Simulation summary

plumbous chloride, two-dimensional structure by DFT (PBEsol) (remark: without LO-TO splitting) -> highest phonon wavenumber at q = 0 (without LO–TO splitting) 186 cm^-1
rhombohedral ordered ZnS0.2Se0.8 in R3m, (0001) biaxial strain, ε = +1% by WC -> volume per atom 22.0 Å3/atom
tetragonal PbMg in P4/mmm, (001) biaxial strain, ε = +2.4% by DFT (PBE) -> strain perpendicular to the (001) plane -4.530 %
monoclinic GaAlSc4N6 in C2/m by DFT (PBE) -> lowest optical phonon frequency at Γ (imaginary shown as negative) 121.0 cm^-1
FeOCl in P2/c, +1% uniaxial strain along [100], other dimensions held by rev-vdW-DF2 -> largest atomic spin magnetic moment 3.559 μ_B, strain energy per atom 0.491 meV per atom, uniaxial stress (+ tensile, − compressive) 1.252 GPa
rhombohedral BiFeO3 in R3c by PBEsol+U -> electron effective mass m* 3.28 m_e
rhombohedral VHf4CN4 in R3m by DFT (PBE) -> volume per atom 11.3 Å3/atom
Ta2PtCu in P4/mmm by r2SCAN+SOC (remark: doubtful: it includes the strain energy of another functional's geometry) -> E_f -0.12 eV/atom
tetragonal Ni2Au in I4/mmm, FM by LAK -> net magnetic moment μ 0.47 μB per atom
orthorhombic ZnTa2Ge in Pmmm by DFT-LDA -> near-Fermi-level density of states (DOS, window half-width ≈ 0.2 eV) 0.484 states/eV per atom, mean magnitude of the group velocity on the Fermi surface 5.040 10⁵ m/s
cubic CoTi in Pm-3m, (001) biaxial strain, ε = +0.75% by r2SCAN meta-GGA -> volume per atom 13.5 Å3/atom
orthorhombic ordered KTa0.5Nb0.5O3 in Pmm2 by DFT (PBEsol) -> lattice constant a 3.981 Å, unit cell dimension b 5.654 Å, c-axis lattice parameter 5.659 Å, mass density 5.841 g/cc, average nearest-neighbor distance 2.110 Å